La4Sn2C (space group I4/mmm) was studied in DFT (r2SCAN), where its real part of the dielectric constant at a wavelength of 633 nm equals 5.7 and its imaginary part of the dielectric constant at a wavelength of 633 nm equals 13.